Simulation summary

Crystal & Symmetry & Method & Density of states at the Fermi level [per eV per atom] \\
\hline
Mg2 Rh2 Ti1 & Cmmm, orthorhombic & r²SCAN & 0.32 \\
Ge2 Ni1 Pd1 & Pmc21, orthorhombic & r²SCAN & 0.27 \\
Ba4 In3 Pt2 & C2/m, monoclinic & r²SCAN & 0.50 \\
defect pyrochlore PbTcO3 & - & r²SCAN & 0.20 \\
Mn2GaC & R3m & r²SCAN & 0.41 \\
Cu3 Mn1 S4 & I-42m, tetragonal & r²SCAN & 0.46 \\
Mn1 Ru5 Sc4 & P4/mmm, tetragonal & r²SCAN & 0.60 \\
Sc6FeP2 & Pmc21 & r²SCAN & 0.58 \\
Cr4Rh4Ir5 & I4/m & r²SCAN & 0.71 \\
Ca3 P2 Pd4 Sn2 & P-3m1, trigonal & r²SCAN & 0.23 \\
P1 Sn1 Ti2 & R3m, rhombohedral & r²SCAN & 0.67 \\
GdPd2Cd & P63/mmc & r²SCAN & 0.43 \\
Bi3 Te1 Y4 & I4/mmm, tetragonal & r2SCAN+rVV10 & 0.25 \\
Sr2RhIrO6 & C2/m & r²SCAN & 0.21 \\
P6 Ta5 Ti5 & Amm2, orthorhombic & r²SCAN & 0.58 \\
La6 Pt5 Rh1 & C2/m, monoclinic & r²SCAN & 0.47 \\